| formula | symmetry | system | lab value | functional | result |
|---|---|---|---|---|---|
| F1 Pb2 S2 Tl1 | P3m1 | - | - | rev-vdW-DF2 | calculated energy gap 0.52 eV |
| In1 Pd2 Y1 | P6₃/mmc | - | - | r²SCAN | magnetic moment 0.00 μB/atom |
| I1 Tl1 | Cmcm | - | density 7.1 g/cm³ (yellow rhombic), cohesive energy 2.1 eV per atom | r²SCAN | ρ 6.84 g cm⁻³; energy above the convex hull of competing phases -161 meV per atom; cohesive energy per atom 2.42 eV atom⁻¹ |
| F1 O4 Rb3 Te1 | P4̄3m | - | - | r²SCAN | enthalpy of formation -1.80 eV atom⁻¹ |
| Ba1 La2 S4 | I4̄2d | - | - | r2SCAN+rVV10 | V/N 25.3 Å³/atom |
| Ca2 Ga1 Si3 | R3m | - | - | r²SCAN | energy above the convex hull of competing phases 35 meV per atom |
| Al1 F4 Na1 | Cmcm | - | - | HSE | calculated energy gap 9.23 eV |
| C4 K1 N4 Tl1 | I4₁/a | - | - | r²SCAN | enthalpy of formation 0.34 eV atom⁻¹ |
| Ag1 La1 Se2 | P2₁/c | - | - | r²SCAN | magnetic moment 0.00 μB/atom |
| C10 N20 Sr4 Zr3 | Pc | - | - | r²SCAN | enthalpy of formation -0.77 eV atom⁻¹ |
| Ca2 Pd3 Zn1 | R3̄m | - | - | GGA-PBEsol | minimum eigenvalue of the electron-phonon resistivity tensor ρ_e-ph at 300 K 6.64 uOhm cm; maximum-to-minimum directional resistivity ratio 1.86; resistivity due to phonon scattering at 77 K, calculated with Ziman's formula 1.70 uOhm cm; temperature coefficient of the phonon-limited resistivity at 300 K 0.35 % per K; electron momentum relaxation time at 300 K (Drude model) 28.2 fs; plasma frequency (PBEsol) 4.25 eV |
| Cd1 Ni3 S2 Sn1 | R3̄m | - | - | r²SCAN | magnetic moment 0.00 μB/atom |
| Br1 Mn1 Sb1 Te2 | P3m1 | - | - | r2SCAN+rVV10, averaged at 300 K | average effective mass of holes 0.78 m₀ |
| Al1 Ga2 Sb3 | Imm2 | - | - | r²SCAN | enthalpy of formation -0.24 eV atom⁻¹ |
| Cs2Ag2Cd | Immm | - | - | r²SCAN | V/N 36.4 Å³/atom |
| B1 Ni2 | I4/mcm | - | - | r2SCAN, for the best-conducting or the mean polarisation | E_pl of the lowest plasmon mode (best-conducting or average polarization) 9.81 eV |
| Pd5TlP3 | Cmcm | - | - | a learned potential, at 300 K with vibrations, on a structure that the potential relaxed and DFT didn't | V(300 K) from an ML potential including phonons 16.85 Å³/atom |
| Ca1 H1 N1 | Pnma | - | - | r2SCAN, of the electrons alone, at long wavelengths | refractive index 2.099; optical birefringence 0.123 |
| cubic BAs | F4̄3m | - | band gap 1.82 eV (zincblende) | DD-r2SCANH with spin-orbit coupling | calculated energy gap 1.81 eV |
| In1 Pd2 Ti2 | P4/mbm | - | - | r²SCAN | ρ 8.26 g cm⁻³; energy above the convex hull of competing phases 7 meV per atom; density of states at the Fermi level 0.71 per eV per atom |
| InPb2Sn | P4/mmm | - | - | r²SCAN | enthalpy of formation 0.08 eV atom⁻¹ |
| Ga1 N4 Ta1 Zn2 | I4̄2m | - | - | HSE | calculated energy gap 3.49 eV |
| As9 Ca1 | R3̄m | - | - | r²SCAN | V/N 21.1 Å³/atom |
| Cd2 In1 Li1 Te4 | I4̄2m | - | - | r2SCAN+rVV10 | conduction-band effective mass 0.17 m₀ |
| Ac1 Au1 Hg1 | P6̄m2 | - | - | GGA-PBE | enthalpy of formation -0.68 eV atom⁻¹ |
| Na1 O2 Rh1 | R3̄m | temperature: 300, grain: 20 | - | Boltzmann equation in PET-MAD, on a structure that the potential relaxed and DFT didn't | coherence fraction κ_C/κ_L at 300 K (MLIP, BTE) 0.0 %; 4-phonon scattering normalised by total scattering for heat-transporting modes at 300 K (phonon Boltzmann equation, MLFF) 10 %; phonon mean-free-path at a normalised accumulated thermal conductivity of 0.5 at 300 K (Peierls–Boltzmann equation, ML interatomic potential) 66.6 nm; mean phonon thermal conductivity κ_ph at 300 K and 20 nm grain size from the Boltzmann transport equation with a machine-learned interatomic potential 10.52 W m⁻¹ K⁻¹ |
| Ba3 Cd4 Mn2 Sb6 | P3̄m1 | - | - | r2SCAN+rVV10 | V/N 31.4 Å³/atom |
| Al1 Cu2 Li1 | Fm3̄m | - | - | r²SCAN | mean absorption cross section per unit volume of a small sphere in water at wavelengths from 700 to 1350 nm 0.8 μm² per μm³; mean absorption cross section per unit volume of a small sphere in water at wavelengths from 400 to 700 nm 26.6 μm² per μm³ |
| SrCa2I6 | C2/m | - | - | r2SCAN+rVV10 | enthalpy of formation -1.84 eV atom⁻¹ |
| Rb2ScOF3 | Immm | - | - | r²SCAN | magnetic moment 0.00 μB/atom |
| B3 C1 Sc4 | R3̄m | - | - | r2SCAN, from the Fermi surface | direction-averaged plasma frequency 3.20 eV |
| Br1 I1 In2 | Pmmn | - | - | r2SCAN+rVV10 | V/N 33.6 Å³/atom |